Calculated properties

Within r2SCAN on r2SCAN+rVV10 geometries, a surface Pt atom (bonded to 9 Pt, and to Cl of the adsorbate; level with the adsorbate-free surface's top heavy atom; one of 6 alike) beside the adsorbed product of the step MoO2Cl* → MoO2* + Cl* (earlier: MoO2Cl2 dissociates at its bond to Cl) on bare Pt(111) (coverage 0.94 per nm²) (remark: the program warned about the relaxation's electronic state; the product may have lower forms) is found to have a ground-state Bader charge of Pt of 0.06 e and a Bader atomic charge q(Pt) in the core-hole final state, hole charge counted of 0.10 e.

A Pt_Si center in Ni1 Si1 (Pnma, No. 62) was studied in r2SCAN, where its net Bader charge of platinum equals -0.83 e, its atomic magnetic moment of platinum equals 0.0 Bohr magnetons, its V_rel equals 4.3 Å³, its nearest Pt–Si separation equals 2.47 Å and its nearest Pt–Ni separation equals 2.50 Å.